DFT results

subsurface interstitial F under the Ir(111) surface (the most weakly bound atom of an adsorbed layer of 5.2 F atoms/nm² (3 per cell), with the others left on the surface, most stable site 2.15 to 4.3 Å deep) was studied in rev-vdW-DF2 (remark: metastable, as a structure with a displaced host atom lies over 1 eV lower), where its vibrational frequency of F in the fixed host (lowest of three modes) equals 418 cm⁻¹, its vibrational frequency of F in the fixed host (middle of three modes) equals 436 cm⁻¹ and its vibrational frequency of F in the fixed host (highest of three modes) equals 521 cm⁻¹.